DFT results

| Crystal | Case | Theory | Remark | Smallest pseudocubic lattice constant [Å] | Intermediate edge length of the pseudocubic cell [Å] | Longest pseudocubic lattice constant [Å] |
|---|---|---|---|---|---|---|
| tetragonal (P42/nmc) Hf0.5Zr0.5O2 with Ga on 6.25% of the cation sites and Ta on 6.25% of the cation sites | stress-free, one quasi-random Hf14Zr14Ga2Ta2O64 cell | r2SCAN+rVV10 | not checked against measurements | 5.047 | 5.055 | 5.219 |